Computed values

crystal & space group & theory & remark & InSb–InAs mixing energy (I-4m2 endmembers as reference) [meV/atom] \\
\hline
ordered InSb0.25As0.75 & I-42m, tetragonal & RPBE+D3 & doubtful: it includes the strain energy of another functional's geometry & 8.531 \\
ordered InSb0.75As0.25 & I-42m, tetragonal & r2SCAN+SOC & doubtful: it includes the strain energy of another functional's geometry & 7.233 \\